Formula	Space group	Case	Theory	Remark	Result
monoclinic HfO2	P21/c	Al on Hf's site next to Nb on Hf's site, charge 0	r²SCAN	-	O Bader charge (one atom, 3.8 Å from the defect center) -1.32 e; Hf Bader charge (one atom, 4.3 Å from the defect center) 2.65 e
monoclinic ZrO2	P21/c	Sr on Zr's site next to a vacancy of O, charge -2, on the O site with 3 Zr at 2.05 to 2.16 Å	r²SCAN	the vacancy's electrons may be shared out unevenly	O Bader charge (one atom, 2.4 Å from the defect center) -1.30 e; O Bader charge (one atom, 2.5 Å from the defect center) -1.29 e; Zr Bader charge (one atom, 2.7 Å from the defect center) 2.19 e; 2-atom average of the O net atomic charge (Bader) at 2.7 Å from the defect center -1.35 e; Zr Bader charge (one atom, 2.8 Å from the defect center) 2.02 e; O Bader charge (one atom, 2.8 Å from the defect center) -1.33 e
bare w-ZnO(10-10)	-	surface O atom (bonded to H and 3 Zn; level with the adsorbate-free surface's top heavy atom) beside reacted HF (split into F (on Zn) and H (on O)), coverage 0.75 per nm²	r2SCAN on r2SCAN+rVV10 geometries	other products may be lower	ground-state QTAIM charge of O -1.29 e; Bader charge of O with the core hole (hole charge included) -0.85 e
hexagonal La2O3	P-3m1	Hf on La's site next to Hf on La's site, charge +2, on the O site with 4 La at 2.37 to 2.45 Å, atom: O with 2 Hf at 2.22 Å, 4 La at 2.66 to 3.25 Å and 3 O at 2.83 to 2.87 Å, 2.2 Å from the defect	r²SCAN	-	O Bader charge q (ground state) -1.41 e; Bader charge difference Δq of O (defective minus pristine crystal) 0.03 e
Mo(110)/a-Al2O3/Mo(110) stack with 6.2 extra O atoms per nm²	-	O atom (bonded to 2 Al at 1.72 to 1.86 Å and 1 La at 2.29 Å; bonded to the added La; 3.5 Å into the amorphous Al2O3 from the electrode's outer plane) at La on Al's site (2.4 Å into the amorphous Al2O3 from the electrode's outer plane) in a stack	r²SCAN	one small model of the interface; the stack has a lower, rebuilt form	ground-state QTAIM charge of O -1.61 e; on-site electron population difference, core-hole state minus ground state, in bands within ~1 eV of EF 0.00
HfZrO4	Pc	C on O's site next to Ta on Hf's site, polar orthorhombic phase, Hf and Zr in alternate (001) planes, charge -3, on the O site with 2 Hf at 2.13 to 2.25 Å and 2 Zr at 2.13 to 2.26 Å	r²SCAN	-	O Bader charge (one atom, 3.0 Å from the defect center) -1.31 e; O Bader charge (one atom, 3.2 Å from the defect center) -1.36 e; O Bader charge (one atom, 3.3 Å from the defect center) -1.32 e; Zr Bader charge (one atom, 3.5 Å from the defect center) 2.42 e; O Bader charge (one atom, 3.5 Å from the defect center) -1.34 e; O Bader charge (one atom, 3.6 Å from the defect center) -1.33 e
amorphous Ta2O5 bearing 4.7 OH groups per square nanometer	-	surface O atom (bonded to 2 Ta; 2.0 Å below the adsorbate-free surface's top heavy atom) beside the adsorbed product of the step O-Zr(C5H5)(NMe2)2* + H2O → O-Zr(C5H5)(NMe2)(OH)* + HNMe2 (earlier: ZrCp(NMe2)3 binds at O-H and loses NMe2 as HNMe2), coverage 0.79 per nm²	r2SCAN on r2SCAN+rVV10 geometries	one small patch, and a learned potential made the glass; the surface is metastable, as it has a lower form; the product may have lower forms	ground-state QTAIM charge of O -1.18 e; Bader charge of O with the core hole (hole charge included) -0.73 e
monoclinic Ga2O3	-	Be-In pair (Be_Ga–In_Ga), charge -1, on the Ga site with 4 O at 1.84 to 1.87 Å and the Ga site with 6 O at 1.94 to 2.07 Å	r²SCAN	-	O Bader charge (one atom, 1.0 Å from the defect center) -1.41 e; O Bader charge (one atom, 2.0 Å from the defect center) -1.40 e; 2-atom average of the O net atomic charge (Bader) at 2.5 Å from the defect center -1.30 e; q_Bader(Ga) for one atom 2.7 Å from the defect center (lower of 2 distinct values at this distance) 1.90 e; Ga QTAIM charge (single atom, 2.7 Å from the defect centre, higher-valued of 2 site types there) 1.98 e; O Bader charge (one atom, 2.9 Å from the defect center) -1.40 e
dimer-reconstructed Si0.5Ge0.5(100) bearing OH on Si and H on Ge in all dimers, in an alternating left-right pattern along the row	-	O atom (bonded to 2 Si of the surface) of adsorbed atomic O, coverage 0.82 per nm²	r2SCAN on r2SCAN+rVV10 geometries	one random arrangement of the alloy; a bond of the surface opens	ground-state QTAIM charge of O -1.65 e; Bader charge of O with the core hole (hole charge included) -0.97 e; number of electrons gained by the adsorbate on core-hole formation from Bader analysis, which overestimates the charge transfer 0.33
indium phosphide (InP)	-	N-O pair (N_P–O_P), charge -1, atom: O with 3 In at 2.16 to 2.19 Å, part of the defect	r²SCAN	-	O Bader charge q (ground state) -1.12 e
α-cristobalite SiO2(101) surface with 4.9 single silanol groups per nm²	-	surface O atom (bonded to Si, and to Si of the adsorbate; 0.3 Å below the adsorbate-free surface's top heavy atom) beside the adsorbed product of the step O-Si(OEt)3* + O3 → O-Si(OEt)2(OCHMe-OOOH)* (earlier: Si(OEt)4 binds at O-H and loses OEt as EtOH), coverage 0.61 per nm²	r2SCAN on r2SCAN+rVV10 geometries	the product may have lower forms	ground-state QTAIM charge of O -1.63 e; Bader charge of O with the core hole (hole charge included) -0.91 e
clean amorphous Al2O3 surface	-	surface O atom (bonded to 2 Al, and to B of the adsorbate; 0.3 Å below the adsorbate-free surface's top heavy atom) beside intact adsorbed BCl3, coverage 0.90 per nm²	r2SCAN on r2SCAN+rVV10 geometries	one small patch, and a learned potential made the glass; at best metastable, as a reacted form is lower; a bond of the surface opens	ground-state QTAIM charge of O -1.66 e; Bader charge of O with the core hole (hole charge included) -0.97 e